Computed values

formula  symmetry  case  method  result  experiment
CuGe$_2$As$_3$  Cc, #9  P = 0.5 GPa  r2SCAN  cell parameter a 6.830 Å; lattice parameter b 11.86 Å; lattice parameter c 6.848 Å; ρ 5.497 g/cm³; mean nearest-neighbour distance 2.367 Å; shortest center-to-vertex distance in the Cu coordination polyhedron 2.334 Å  -
C$_6$H$_{10}$F$_6$N$_2$Si  P2/c, #13  -  HSE06+D3  cell parameter a 5.540 Å; lattice parameter b 11.15 Å; lattice parameter c 9.368 Å; ρ 1.779 g/cm³; mean nearest-neighbour distance 1.261 Å; conventional unit cell angle β 125.5 deg  -
Mn$_2$B  I4/mcm, #140  P = 2 GPa  r2SCAN  cell parameter a 5.012 Å; lattice parameter c 4.063 Å; ρ 7.852 g/cm³; mean nearest-neighbour distance 2.106 Å; shortest center-to-vertex distance in the B coordination polyhedron 2.032 Å; longest B–neighbour distance in the first coordination sphere 2.143 Å  Mn2B (CuAl2 type, I4/mcm) at ambient pressure: a = 5.148, c = 4.208 Å (X-ray diffraction); Mn2B (tetragonal, I4/mcm) at ambient pressure: density 7.2 g/cm³ (298 K)
MnFeNi$_6$  P4/mmm, #123  P = 2 GPa  PBEsol  cell parameter a 3.486 Å; lattice parameter c 13.98 Å; ρ 9.049 g/cm³; mean nearest-neighbour distance 2.454 Å; shortest center-to-vertex distance in the Ni coordination polyhedron 2.442 Å; longest Ni–neighbour distance in the first coordination sphere 2.495 Å  -